{"compound": "vacuum-separated Hf0.5Zr0.5O2 (101) slab containing 5 cation planes and constructed from the tetragonal structure (space group P42/nmc)", "system": "planes indexed in a 3.6 × 3.6 × 5.2 Å lattice, alternating hafnium and zirconium planes, oxygen adatoms bound as peroxide at 4 per 45 Å² on each face", "method": "r²SCAN+rVV10", "remark": "not checked against measurements; it may have no barrier to the lower form; only metastable", "in-plane surface stress τ in the direction of the 7.16 Å cell vector (positive in tension) [N/m]": -2.77, "surface stress perpendicular to the 7.16 Å cell edge (tensile positive) [N/m]": 0.17, "magnitude of the surface shear stress along the 7.16 Å cell edge [N/m]": 0.18}